Computed values

We ran HISS on the (1 0 0) surface plane of YCuOSe (space group No. 129) (3.8 Å film) and found that its electron affinity is 2.7 eV.